Simulation summary

An In atom (bonded to 5 O and 1 H; to 5 O without the defect; 1.90 Å from the defect) at interstitial H (charge -1; as H on metal; nearest metals In at 1.8 Å, In at 1.9 Å, Ga at 3.1 Å, Ga at 3.3 Å and In at 3.3 Å) in amorphous In-Ga-Zn oxide (In:Ga:Zn = 10:1:1) was studied in LAK on r2SCAN geometries (remark: such values missed their lab check, which had only other elements; a learned potential made the glass; usually not the lowest form at this charge; includes a lasting rearrangement of the glass), where its ¹¹⁵In quadrupole coupling C_Q (eQV_zz/h) equals 140 MHz. Nd-doped m-ZrO2 (P21/c), 18.8 cat% Nd, with 4.69% compensating O vacancies (zero pressure, one Zr26Nd6O61 SQS) was studied in r2SCAN+rVV10, where its mean atomic charge of Nd from Bader analysis equals 2.20 e, its mean atomic charge of Zr from Bader analysis equals 2.67 e and its mean atomic charge of O from Bader analysis equals -1.35 e. Within a collision-limit estimate on PBE0-D3(BJ) with Lindemann falloff, the gas-phase reaction cyclo[C(CH2CH3)CH2CH2CH2CH] → cyclo[C(CH2CH3)CH2CH2CHCH] + H (remark: not checked against measurements) is found to have a lg(k_upper / s⁻¹) at 300 °C, 100 Pa of N2 of -13.5. Within HSE06-D3(BJ)//r2SCAN+rVV10, the etch step *Hf + *OH + HCl(g) → *Hf-Cl + H2O(g) (HCl turning OH into H2O) on aminated monoclinic HfO2(001), with 3.8 bridging NH2 and 3.8 bridging OH per nm² (1.06 nm² cell) (remark: not checked against measurements; other bonds change too; the surface is metastable, as it has a lower form) is found to have a net reaction energy including product desorption, relative to the separated reactants of 0.58 eV, a reaction energy from the separated reactants to the adsorbed products, before desorption of -1.48 eV and a product desorption energy of 2.07 eV.